Q: What does HSE06 give for HRbS (space group Cmcm, orthorhombic)?
A: The computed largest eigenvalue gap in the neighborhood of the Fermi level is 4.196 eV and the computed HOMO-LUMO energy gap ΔE_HL is 4.196 eV.